{"compound": "silicon", "system": "N interstitial defect, charge -1", "method": "r2SCAN", "remark": "rough, as an atom is too loosely held to be harmonic; its structure depends on the supercell's size", "on-site spring constant k_min of nitrogen in the most compliant direction [eV/Å²]": 0.7, "on-site force constant of N along the intermediate principal axis [eV/Å²]": 6.3, "on-site IFC of N (stiffest axis) [eV/Å²]": 61.9}